DFT results

- MgScCo4B4 (P4/mmm), neutral B-on-Co antisite, 40-atom cell, from the pure elements: DFT (LDA) (remark: doubtful: it includes the strain energy of another functional's geometry) E<sub>f</sub> 1.9 eV
- CsCuBr3 (C2221), neutral Cu vacancy, 40-atom cell, from the pure elements: DFT-r2SCAN (remark: doubtful: the cells may be in different spin or electronic states, so their differences needn't come from the stated change) E<sub>f</sub> 1.4 eV
- monoclinic ordered Sc<sub>0.375</sub>In<sub>0.125</sub>Al<sub>0.5</sub>N (Cm), neutral Al vacancy (site 2 of 4), 32-atom cell, μ<sub>i</sub> = μ<sub>i</sub>(pure element): DFT-PBEsol (remark: doubtful) E<sub>f</sub> 7.7 eV
- tetragonal Ba<sub>2</sub>SrNBi (P4/mmm), neutral interstitial Li, 30-atom cell, μ<sub>i</sub> = μ<sub>i</sub>(pure element): r2SCAN+D3(BJ)-ATM (remark: doubtful) E<sub>f</sub> 0.9 eV
- hexagonal Zr<sub>6</sub>FeAl<sub>2</sub> (P-62m), neutral Al antisite on the Zr site (14-fold site), 27-atom cell, μ<sub>i</sub> = μ<sub>i</sub>(pure element): DFT-HSE06 (remark: doubtful: it includes the strain energy of another functional's geometry) E<sub>f</sub> -0.5 eV
- orthorhombic AgCuIn<sub>2</sub>Bi<sub>2</sub> (F222), neutral Bi antisite on the Ag site, 36-atom cell, μ<sub>i</sub> = μ<sub>i</sub>(pure element): r2SCAN+rVV10 E<sub>f</sub> 1.0 eV
- YPtZnAl2 (I4mm), neutral H interstitial, 25-atom cell, from the pure elements: PET-OMat-S (machine-learned potential) E<sub>f</sub> 0.2 eV
- orthorhombic K<sub>2</sub>BaCuN<sub>6</sub>O<sub>12</sub> (Fmmm), neutral N vacancy (site 2 of 3), 44-atom cell, μ<sub>i</sub> = μ<sub>i</sub>(pure element): DFT-HSE06 (remark: doubtful: the cell isn't fully relaxed) E<sub>f</sub> 1.1 eV
- trigonal Ti<sub>5</sub>MoC<sub>4</sub>Si<sub>2</sub> (P3m1), neutral Si vacancy (next to 6 Ti), 48-atom cell, μ<sub>i</sub> = μ<sub>i</sub>(pure element): r2SCAN+SOC (remark: doubtful: it includes the strain energy of another functional's geometry) E<sub>f</sub> 2.1 eV
- tetragonal Y<sub>2</sub>Sc<sub>2</sub>Ge<sub>2</sub>N (I4/mmm), neutral Y antisite on the Sc site, 35-atom cell, μ<sub>i</sub> = μ<sub>i</sub>(pure element): PET-MAD-S 1.6 (machine-learned potential) E<sub>f</sub> 0.8 eV
- Mg4La2IrCu (Amm2), neutral Mg vacancy (next to 1 Cu, 2 Ir, 5 La and 4 Mg), 24-atom cell, from the pure elements: PET-OMat-S (machine-learned potential) E<sub>f</sub> 1.4 eV
- tetragonal Ni<sub>8</sub>Si (I4/mmm), neutral interstitial H, 27-atom simulation cell, Ni-rich chemical potentials: r2SCAN+rVV10 (remark: doubtful: it includes the strain energy of another functional's geometry) E<sub>f</sub> 0.0 eV
- trigonal Zr<sub>3</sub>RhCu<sub>2</sub>Al<sub>3</sub> (P31m), neutral Zr vacancy, 27-atom cell, μ<sub>i</sub> = μ<sub>i</sub>(pure element): DFT-PBEsol E<sub>f</sub> 3.8 eV
- NbVI6 (P-31m), neutral I interstitial, 24-atom cell, from the pure elements: r2SCAN+D3(BJ) E<sub>f</sub> 2.5 eV
- triclinic Pd<sub>3</sub>As (P1), neutral As vacancy, 32-atom simulation cell, Pd-rich chemical potentials: DFT-HSE06 (remark: doubtful: it includes the strain energy of another functional's geometry) E<sub>f</sub> 0.7 eV
- Cd3Hg2ZnS6 (P3m1), neutral Hg vacancy (site 2 of 2), 48-atom cell, from the pure elements: r2SCAN-L (remark: doubtful: it includes the strain energy of another functional's geometry) E<sub>f</sub> 2.1 eV